First-principles data

formula  case  theory  remark  defect charge state in electronic equilibrium with the electrode [e]  Bader electron transfer from the defect to the electrode
V_O in TiN(001)/m-HfO2(010)/TiN(001) with 7.5 additional O/nm²  in monoclinic HfO2, 7.0 Å from the outermost electrode layer at interface 2, site with 4 Hf nearest neighbours, areal density 9.4×10¹³ cm⁻²  LAK  one site in one model; only metastable here  0.00  0.02